We ran r²SCAN on PbBiO2Cl in Cmcm and found that its total magnetic moment per atom is 0.00 μB per atom.
We ran r²SCAN+U on AgCoF5 in C2/c and found that its total magnetic moment per atom is 0.00 μB per atom.
When Cu3HfTe4 in Pmc2_1 is calculated with rev-vdW-DF2, the total magnetic moment per atom is 0.00 μB per atom.
When NiMnF6 in R-3 is calculated with r²SCAN+U, the total magnetic moment per atom is 0.62 μB per atom. In the lab, it shows a saturation moment per atom of 0.569 μB (LiSbF6 type, 4.2 K, magnetization vs 1/H).
When Ca6MoO8 in Fm-3m is calculated with r²SCAN, the total magnetic moment per atom is 0.00 μB per atom.
We ran HSE06+D3 on Bi6TeO12 in R-3 and found that its total magnetic moment per atom is 0.00 μB per atom.
When mercurous nitrate in P2_1 is calculated with rev-vdW-DF2, the total magnetic moment per atom is 0.00 μB per atom.
We ran r²SCAN+U on FeV2O6 in C2/m (remark: the magnetic order is undecided) and found that its total magnetic moment per atom is 0.00 μB per atom.
When RuB in P-6m2 is calculated with r²SCAN, the total magnetic moment per atom is 0.00 μB per atom.
When BaNb2O6 in C2221 is calculated with r²SCAN, the total magnetic moment per atom is 0.00 μB per atom.
We ran r²SCAN on MnNi5As in P4/mmm and found that its total magnetic moment per atom is 0.71 μB per atom.
When KLi2As in Pmmn is calculated with r²SCAN, the total magnetic moment per atom is 0.00 μB per atom.
We ran r²SCAN on Ta2Cr2C3 in C2/m and found that its total magnetic moment per atom is 0.00 μB per atom.
We ran r²SCAN+rVV10 on BaAu2Sn2 in P4/nmm and found that its total magnetic moment per atom is 0.00 μB per atom.
When Pu6In2C in Fm-3m is calculated with r²SCAN, the total magnetic moment per atom is 3.81 μB per atom.
We ran r²SCANh on wulfenite (PbMoO4) in I41/a and found that its total magnetic moment per atom is 0.00 μB per atom.